| compound | functional | length of the new platinum–phosphorus bond in the first reaction product [Å] | Pt–P Mayer bond order in the first product (new bond) | q_Pt (Hirshfeld, product 1) [e] | interatomic distance R(H-Cl) of the newly created bond in the second product [Å] | H-Cl Mayer BO (bond formed, product 2) |
|---|---|---|---|---|---|---|
| protolytic elimination of HCl from PtCl2(CO)2 + PH3 to form Pt(PH2)Cl(CO)2 in the gas phase | ωB97X-D3(BJ) | 2.34 | 0.90 | 0.25 | 1.28 | 0.99 |